## solid C14H29BN2 (SMILES C#CB(N(C(C)C)C(C)C)N(C(C)C)C(C)C), 8-formula-unit primitive cell of the Pbca molecular solid
r2SCAN+rVV10//rev-vdW-DF2 results
remark: the same calculation in rev-vdW-DF2 missed its lab check on differences between like compounds
electronic sublimation energy (no vibrational corrections): 105.1 kJ/mol
estimated sublimation enthalpy ΔH_sub at 298 K (static ΔE_sub − 2RT): 100.2 kJ/mol

## solid Fe(C6H12NS2)3 (C6H12NS2 has SMILES CCN(C(=S)[S-])C(C)C), P21/c phase, molecular solid, 4 formula units in each primitive cell
rev-vdW-DF2 results
remark: this method missed its lab check on differences between like compounds; this functional's sublimation energies depend on the pseudopotentials
electronic sublimation energy (no vibrational corrections): 213.3 kJ/mol
estimated sublimation enthalpy ΔH_sub at 298 K (static ΔE_sub − 2RT): 208.4 kJ/mol
static sublimation energy without molecular relaxation: 222.5 kJ/mol
molecular relaxation energy (gas-phase minimum minus isolated molecule at its crystal geometry): -9.2 kJ/mol